DFT results

Compound & Theory & Triplet above the ground state [eV] \\
\hline
C_B(0,-1) C_B(1,-1) C_B(1,1) C_N(0,-2) C_N(0,0) C_N(1,0) defect in hBN & ΔSCF with r²SCAN & 1.44 \\